DFT results

formula, system, method, remark, result
clean NiSi(010) surface (indexed in Pnma with b as the shortest axis), "F atom (in F5Mo; bonded to Mo, and to Si of the surface; one of 2 alike) of reacted MoF6 (split into F4Mo (on Ni and Si) and 2 × F (on Si)), surface concentration Γ = 0.89 nm⁻²", PBEsol ΔSCF on r²SCAN+rVV10 geometries, "its lab check passed, but had no case like this; the thin slab distorts; the surface is metastable, as it has a lower form; other products may be lower", fluorine 1s electron binding energy below the Fermi level after calibration against a single experimental peak 685.12 eV
"tricarbonyl(2,3-dimethylbutadiene)ruthenium adsorbed on bare monoclinic WO3(001)", "adsorbed without dissociation, 0.92/nm²", r²SCAN+rVV10, not checked against measurements, "electronic adsorption energy ΔE_ads, exothermic negative -1.09 eV"
oxygen vacancy in amorphous InGaZnO4 (cooling rate 270 K/ps), "sample #3, 168 atoms", HISS, a learned potential made the glass; not checked against measurements; corrected for the glass's own relaxation, long-range Em from the lowest-energy site in the +2 charge state 1.43 eV
hydrogen interstitial (H_i) in a-In-Ga-Zn-O with In:Ga:Zn = 1:1:2, "162-atom supercell, sample 4, EF at the CBM, referenced to ½H2", DD-PBE0, a learned potential made the glass; not checked against measurements; includes a lasting rearrangement of the glass, formation energy of a hydroxyl with two nearby trapped electrons at the most stable site in charge state -1 -0.80 eV
coincidence interface of Ru(0001) with Al-terminated α-Al2O3(0001), "3:1 coincidence cell, rotation angle 30°, Al2O3 strained by -1.6% and -1.6%", DFT (PBEsol), the same calculation in r2SCAN missed its lab check; an idealized interface, work of adhesion 1.58 J/m2
rutile TiO2 with 2 Sc for Ti and 1 O vacancy in 8 formula units, "lowest arrangement found, (101) film clamped to the lattice of IrO2, space group P1, the ideal rutile cell's axes, single domain at 0 K and fixed strain", DFT-LDA, the same calculation in r2SCAN+rVV10 missed its lab check; undoped rutile TiO2 comes out much too soft, orientationally averaged static dielectric constant 37.1; through-thickness static relative permittivity 41.5; static εr (E ∥ a) 37.4; static dielectric constant along b 34.6; c-axis static dielectric constant 39.3
monoclinic arsenic(III) selenide, "Se-site C, occupying the 4e lattice site, which has 2 arsenic nearest neighbours at 2.41 Å on average, with atoms exchanged with the pure elemental phases", r²SCAN+rVV10 with HSE06 band edges, a lower state may be missing; not checked against measurements, formation energy for EF in the middle of the band gap 3.09 eV; most stable charge state with the Fermi level at midgap 0.00 e
amorphous In-Ga-Zn oxide (In:Ga:Zn = 1:4:1), "O atom (bonded to 1 In and 2 Ga; 3.22 Å from the defect) at interstitial H (charge -1; as H on metal; nearest metals Ga at 1.6 Å, Ga at 2.9 Å, Ga at 3.1 Å, In at 3.2 Å and In at 3.2 Å)", r2SCAN meta-GGA, such values missed their lab check; a learned potential made the glass; usually not the lowest form at this charge; includes a lasting rearrangement of the glass, ¹⁷O quadrupole coupling C_Q (eQV_zz/h) 5.58 MHz; quadrupolar asymmetry 0.55